Computed values

Formula; Symmetry; Case; Method; Substitution energy [eV]
AgHg2InTe4; I-42m; Al substituting for Hg, 1 in 8; MACE-MPA-0 (machine-learned potential); -0.32